Calculated properties

HSE06 on r2SCAN geometries gives a Ga atom (bonded to 5 O; to 4 O without the defect; 2.56 Å from the defect) at interstitial H (charge -1; as a hydroxyl; nearest metals Ga at 2.5 Å, Ga at 2.6 Å, Zn at 2.6 Å, Ga at 2.8 Å and Zn at 2.9 Å) in a-InGaZnO₄ (cooling rate 270 K/ps) (remark: such values missed their lab check; a learned potential made the glass; it may ionize in a larger cell; metals trap two of the electrons, and in HSE06 such forms are almost never as stable as charge +1) a C_Q (e²qQ/h) of ⁷¹Ga of 27.2 MHz.